Computed values

vertical GaS/HgI2 heterostructure of monolayers / r2SCAN+rVV10 with HSE06 band edges / electron barrier from the lower sheet into the upper: 0.367 eV
LaCrO3(100)/SrSnO3(001) / r2SCAN+rVV10 / work of separation: 3.29 J/m² / shortest distance across: 1.99 Å / interface dipole: -0.153 eV
Cu3Sn(100)/KO(111) Schottky contact / r2SCAN+rVV10 with HSE06 band edges (remark: this method failed a lab check: a barrier's change between two metals on one substrate) / electron barrier: 3.30 eV / hole barrier: 0.937 eV
Ir(111)/AgScO2(01-12) Schottky contact / r2SCAN+rVV10 with HSE06 band edges (remark: this method failed a lab check: a barrier's change between two metals on one substrate) / electron barrier: 1.74 eV / hole barrier: 1.78 eV
tetragonal Mg2CrIr5B2 [No. 127] / DFT (r2SCAN) / largest atomic moment: 2.47 μB / magnetisation: 0.00 T / size of the spin polarisation at Fermi level: 0.00 % / lead of parallel spins over the best other order: -86 meV per magnetic atom
TaS2–1L antimonene interface / r2SCAN+rVV10 with HSE06 band edges (remark: this method failed a lab check: a barrier's change between two contacts, against spectra) / electron barrier: 1.64 eV / hole barrier: -0.175 eV
Pnma Nb2C(100) on Fm-3m Au(111) / r2SCAN+rVV10 / work of separation: 3.27 J/m² / shortest distance across: 2.20 Å / contact potential: -1.84 eV
interface between amorphous PrYO3 and GaN / dielectric-dependent PBE0 (remark: a learned potential made the glass; 4f levels left out) / calculated insulator gap: 5.38 eV
rhombohedral Ga2O3(0001)/BaMg2Bi2(0001) / r2SCAN+rVV10 / work of separation: 2.41 J/m² / shortest distance across: 2.14 Å / interface dipole: -0.188 eV
bcc W(100)/SiO2(100) [I-42d] Schottky contact, fit 4 / r2SCAN+rVV10 with HSE06 band edges (remark: this method failed a lab check: a barrier's change between two metals on one substrate) / electron barrier: 2.94 eV / hole barrier: 4.89 eV; vs experiment: W on SiO2 (amorphous): Schottky barrier for electrons = 3.6 eV (film)
Al0.125Ga0.875As0.8125P0.1875/Al0.25Ga0.75As0.375P0.625 on GaAs(001) / HSE06+SOC / electron barrier from the first layer into the second: -0.00844 eV / hole barrier from the first layer into the second: 0.188 eV / calculated first layer's gap: 1.60 eV / calculated second layer's gap: 1.78 eV
SrCaSn(100)/Ba2ZnSb2(010) / r2SCAN+rVV10 / work of separation: 0.877 J/m² / shortest distance across: 3.17 Å / interface dipole: -0.298 eV
Ir3Ru electrode on amorphous ZrO2 / DFT (r2SCAN) (remark: a learned potential made the glass; this method failed a lab check: effective work function on HfO₂) / effective work function: 4.73 eV
Sb(0001)–1L ZrSe2 interface / r2SCAN+rVV10 / unrelaxed work of separation: 0.264 J/m² / spacing: 3.30 Å / work function of the contact: 4.43 eV / change of vacuum level on adding the sheet: 0.709 eV
Ni2In3(10-10)/LaZn5(10-10) / r2SCAN+rVV10 / work of separation: 3.34 J/m² / shortest distance across: 2.37 Å / contact potential: 0.221 eV
YNiBi(100) grown on SnO2(110), fit 2 / r2SCAN+rVV10 with HSE06 band edges / valence offset (film less substrate): 3.37 eV / conduction offset (film less substrate): 0.737 eV
SnSe2 on MgAl2S4 / r2SCAN+rVV10 with HSE06 band edges (remark: this method failed a lab check: barrier for holes) / hole barrier from the lower sheet into the upper: 0.559 eV
cubic CdSe(110) grown on Gd2O3(110) / r2SCAN+rVV10 with HSE06 band edges (remark: 4f levels left out) / valence offset (film less substrate): 1.73 eV / conduction offset (film less substrate): -2.27 eV
Fm-3m ScS(100) on R-3m Bi(01-12) / r2SCAN+rVV10 / work of separation: 0.686 J/m² / shortest distance across: 3.09 Å / contact potential: -1.32 eV
vertical Sb2Te2Se/InSe heterostructure of monolayers / r2SCAN+rVV10 with HSE06 band edges / electron barrier from the lower sheet into the upper: -0.411 eV
Ru3Ga on amorphous Al2O3 / r2SCAN with HSE06 band edges (remark: a learned potential made the glass; doubtful) / hole barrier: 4.04 eV
Fm-3m Ir(100) on P-4m2 InGaP2(112) [zincblende (110)] / r2SCAN+rVV10 / shortest distance across: 2.27 Å / interface dipole: 1.44 eV
TiAl(101) on LiYF4(112) (scheelite structure) / r2SCAN+rVV10 with HSE06 band edges / electron barrier: 3.47 eV
bilayer IrTe2 / r2SCAN+rVV10 (remark: this method failed a lab check: work of separation) / work of separation: 0.817 J/m²
Fm-3m KF(100) on Pnma CaTiO3(010) / r2SCAN+rVV10 / work of separation: 1.62 J/m² / shortest distance across: 2.11 Å / interface dipole: -2.68 eV
P21/m Ta2Se3(10-1) on P-43m Cu3TaS4(110) / r2SCAN+rVV10 with HSE06 band edges (remark: this method failed a lab check: a barrier's change between two metals on one substrate) / electron barrier: 2.08 eV / hole barrier: 0.770 eV
vertical PtTeS/PbI2 heterostructure of monolayers / r2SCAN+rVV10 with HSE06 band edges (remark: this method failed a lab check: barrier for holes) / hole barrier from the lower sheet into the upper: -0.365 eV
BeTe(110)/MnS(100) / r2SCAN+rVV10 / work of separation: 0.255 J/m² / shortest distance across: 2.19 Å / interface dipole: 0.375 eV
CaMg2Sb2(0001) grown on CaMg2As2(10-11) / r2SCAN+rVV10 with HSE06 band edges / valence offset (film less substrate): 0.426 eV / conduction offset (film less substrate): -0.242 eV
Zr(0001)/tetragonal GeO2(110) Schottky contact / r2SCAN+rVV10 with HSE06 band edges (remark: this method failed a lab check: a barrier's change between two metals on one substrate) / electron barrier: -0.0630 eV / hole barrier: 3.81 eV
Cmcm LaRh(010) on Pm-3m KMgF3(100), fit 2 / r2SCAN+rVV10 / shortest distance across: 2.56 Å / interface dipole: 1.24 eV
W(110)/TiO2-terminated SrTiO3(001) / r2SCAN+rVV10 / spacing: 2.11 Å